ωB97M-V//ωB97X-D3(BJ) run on gaseous ZrCl3(SMe2), name: trichloro(dimethyl sulfide)zirconium (remark: not checked against measurements) finished: adiabatic ionization energy = 6.18 eV
ωB97M-V//ωB97X-D3(BJ) run on gaseous MoCl(OtBu), name: (tert-butoxo)chloromolybdenum (remark: not checked against measurements) finished: adiabatic ionization energy = 7.16 eV
r²SCAN-D4//ωB97X-D3(BJ) run on gaseous BMeI, name: iodo(methyl)boron finished: adiabatic ionization energy = 6.62 eV
r²SCAN-D4//ωB97X-D3(BJ) run on gaseous P(CF3)3, name: tris(trifluoromethyl)phosphine (remark: not checked against measurements) finished: adiabatic ionization energy = 10.33 eV, adiabatic electron affinity = 0.83 eV, anion vertical detachment energy = 2.85 eV
PBE0-D3(BJ)//ωB97X-D3(BJ) run on gaseous ZrF, name: zirconium monofluoride (remark: not checked against measurements; a ground state's spin is unsure) finished: adiabatic ionization energy = 6.55 eV, vertical electron affinity = 0.96 eV, adiabatic electron affinity = 0.99 eV
PBE0-D3(BJ)//ωB97X-D3(BJ) run on gaseous Sn(CH2tBu)Cl3, name: trichloro(neopentyl)tin (remark: not checked against measurements; the ion is at best metastable) finished: adiabatic ionization energy = 9.47 eV
ωB97M-V//ωB97X-D3(BJ) run on gaseous WCl5(OEt), name: pentachloro(ethoxo)tungsten (remark: not checked against measurements; the ion is at best metastable) finished: adiabatic ionization energy = 9.66 eV
r²SCAN-D4//ωB97X-D3(BJ) run on gaseous AlMe2(nBu), name: butyldimethylaluminium finished: adiabatic ionization energy = 7.86 eV
ωB97M-V//ωB97X-D3(BJ) run on gaseous LaCl(NMe2), name: chloro(dimethylamido)lanthanum (remark: not checked against measurements) finished: adiabatic ionization energy = 5.07 eV
ωB97M-V//ωB97X-D3(BJ) run on gaseous SFCl, name: chlorofluorosulfur finished: adiabatic ionization energy = 9.65 eV, adiabatic electron affinity = 1.74 eV
B2GP-PLYP-D3(BJ)//ωB97X-D3(BJ) run on gaseous GaF, name: gallium monofluoride (remark: not checked against measurements) finished: adiabatic ionization energy = 10.51 eV
ωB97M-V//ωB97X-D3(BJ) run on gaseous CuCl(C2H4), name: chloro(ethylene)copper (remark: not checked against measurements; unsure, as CCSD(T) disagrees; the double hybrid and the other functionals disagree) finished: adiabatic ionization energy = 9.44 eV
ωB97M-V//ωB97X-D3(BJ) run on gaseous Co(OMe), name: methoxocobalt (remark: not checked against measurements; a ground state's spin is unsure; spin-contaminated) finished: adiabatic ionization energy = 7.67 eV, vertical electron affinity = 1.04 eV, adiabatic electron affinity = 1.15 eV
B2GP-PLYP-D3(BJ)//ωB97X-D3(BJ) run on gaseous GaHMeCl, name: chlorohydrido(methyl)gallium (remark: not checked against measurements) finished: adiabatic ionization energy = 9.75 eV, adiabatic electron affinity = 0.50 eV, anion vertical detachment energy = 1.52 eV
CCSD(T)//ωB97X-D3(BJ) run on gaseous As(tBu)Cl2, name: (tert-butyl)dichloroarsine (remark: not checked against measurements) finished: adiabatic ionization energy = 8.90 eV, adiabatic electron affinity = 1.22 eV, anion vertical detachment energy = 2.95 eV
PBE0-D3(BJ)//ωB97X-D3(BJ) run on gaseous IrClBr, name: bromochloroiridium (remark: not checked against measurements; a ground state's spin is unsure) finished: adiabatic ionization energy = 9.59 eV